DFT results

When layered perovskite Sr₂TiO₄(100) surface (3.9 Å thick film) is calculated with DFT-HSE06, the calculated smallest direct gap is 4.119 eV. We ran DFT-HSE06 on BaCaZnP₂ (No. 36) and found that its calculated smallest direct gap is 1.400 eV.